DFT results

Compound  Space group  Case  Functional  Remark  Result
B2 ScRu  -  -  r2SCAN  not checked against measurements  resistivity–mean free path product, constant-λ approximation 6.52 ×10⁻¹⁶ Ω m²
amorphous Ga₂O₃  -  O atom (bonded to 3 Ga; 2.63 Å from the defect) at interstitial H (charge -1; as H on metal; nearest metals Ga at 1.6 Å, Ga at 2.1 Å, Ga at 2.8 Å, Ga at 2.8 Å and Ga at 3.5 Å)  HSE06 on r2SCAN geometries  such values missed their lab check; a learned potential made the glass; usually not the lowest form at this charge  ¹⁷O quadrupolar coupling constant C_Q 6.72 MHz
Ga–N bond cleavage in Ga(OH)₂(H₂O)-NHGa(OH)₂(H₂O) (GaN cluster model) by HO₂⁻ in aqueous solution with the anion's O–O bond left intact  -  3 further explicit waters, etchant at 1 mol/L, a path on which the metal first binds the new group  LC-ωPBE-D3(BJ)/SMD//B3LYP-D4  this method missed its lab check; includes the metal's uptake of water; the metal may hold too few waters; forms with a further bridge, which can be much lower, were left out  ΔG(separated reactants → reactant complex) at 25 °C -52.7 kJ mol⁻¹; free energy of TS1 (Ga–O formation with H transfer) relative to the isolated reactants at 25 °C -7.4 kJ mol⁻¹; Gibbs free energy change from the separated reactants to the bond-intact intermediate bearing a new non-water ligand on the metal center at 25 °C -43.2 kJ mol⁻¹; G(TS2) − G(separated reactants) for the Ga–N bond-breaking step at 25 °C 27.7 kJ mol⁻¹; ΔG_PC relative to isolated reactants (T = 25 °C) -53.2 kJ mol⁻¹
CaAu2Si2  I4/mmm  r2SCAN structure  r2SCAN  -  product of bulk resistivity and electron mean free path for current along a, with constant mean free path 16.3 ×10⁻¹⁶ Ω m²; (ρ₀λ)_c, constant mean free path 12.8 ×10⁻¹⁶ Ω m²; constant-mean-free-path ρλ (harmonic mean over the three principal axes) 14.9 ×10⁻¹⁶ Ω m²
reaction CuCl* + Al* → AlCl* + Cu* on Cu(111)  -  -  r2SCAN+rVV10//rev-vdW-DF2  the same calculation in rev-vdW-DF2 missed its lab check; the saddle is only one stage's, and another may be higher; a lower minimum lies just before the saddle; DFT didn't follow the whole path; the top lies below the separated reactants or products  activation energy relative to the separately adsorbed reactants -0.18 eV
cubic rocksalt (B1) ZnO with lithium and indium substituting 8.33% and 8.33% of the cations, respectively  -  stress-free, one quasi-random Zn40Li4In4O48 cell  PBEsol  not checked against measurements  lattice parameter a 4.290 Å
a-HfO₂ with OH coverage of 6.7 nm⁻²  -  F atom (in ClF, which has no bond to the surface; bonded to Cl; accepting an H bond from O) of reacted ClF3 (split into ClF (with no bond to the surface) and 2 × F (on Hf)), coverage 0.84 per nm²  r2SCAN ΔSCF on r2SCAN+rVV10 geometries  its lab check passed, but had no case like this; one small patch, and a learned potential made the glass; other products may be lower; less sure, as electrons probably drifted into a level that the hole pulls down  binding energy E_b of the fluorine 1s level with respect to the vacuum level of the surface without adsorbates (calibrated to one measured line) 689.61 eV
titanium mononitride  Fm-3m, cubic  Ta_Ti at the (111) CTB with a cation twin plane  PBEsol on r2SCAN geometries  not checked against measurements  segregation energy at the site closest to the fault plane (negative = bound) -0.491 eV
two-atom system of uncharged In and Lu in free space  -  lowest electronic state found, relative to the separate atoms  scalar-relativistic r2SCAN  not checked against measurements  interaction potential at an internuclear distance of 2.6 Å -1.335 eV
gas-phase reaction SnH3(SiH3) → SnH3 + SiH3  -  -  a collision-limit estimate on CCSD(T)//PBE0-D3(BJ)  not checked against measurements  log10 of the upper-bound first-order rate constant (s⁻¹) in the high-pressure limit at 200 °C -12.8; log10 of the upper-bound first-order rate constant (s⁻¹) in the high-pressure limit at 300 °C -7.5; log10 of the upper-bound first-order rate constant (s⁻¹) in the high-pressure limit at 400 °C -3.8
*CH₃NHCHCH → *CH₃NCHCH + *H on the Co/Si-terminated CoSi(100) facet  -  -  rev-vdW-DF2  not checked against measurements  reaction energy with each species adsorbed separately -0.02 eV
LiSr₂Ge₃  Fddd, orthorhombic  r2SCAN structure, axes a < b < c  r2SCAN + spin-orbit coupling + Boltzmann transport with a constant relaxation time  the same calculation in r2SCAN missed its lab check on Hall coefficients for a constant mean free path; its Fermi surface is small, so slight doping could change this greatly; so anisotropic that a polycrystal's value can lie far from the mean  ordinary R_H at 295 K (H ∥ a, low-field limit, negative if electron-like) 117 ×10⁻¹⁰ m³/C; weak-field ordinary Hall coefficient at 295 K with the magnetic field along the b axis 89.3 ×10⁻¹⁰ m³/C; low-field ordinary Hall coefficient R_H at 295 K for B ∥ c -133 ×10⁻¹⁰ m³/C; low-field ordinary Hall constant at 295 K, averaged over field directions (positive if hole-like) 24.2 ×10⁻¹⁰ m³/C